Simulation summary

TiHf2Al (P4/mmm, no. 123) by r2SCAN (remark: without LO-TO splitting) => highest phonon wavenumber at q = 0 (without LO–TO splitting) 282 cm-1
ScFeO3 (Amm2), on the lattice of TiFeO3 by SevenNet-0 (machine-learned potential) (remark: without LO-TO splitting) => highest phonon wavenumber at q = 0 (without LO–TO splitting) 664 cm-1